1. LaScIn₂O₆ (lanthanum scandium indium oxide) (R3̄): PBEsol0 calculated band gap 5.0 eV
2. Zr4V3CrGe4 (C2/m), at 10 GPa: HISS calculated band gap 0.0 eV